Task: estimate the PBEsol result for In3Cu (#221).
Answer: calculated energy gap 0.0 eV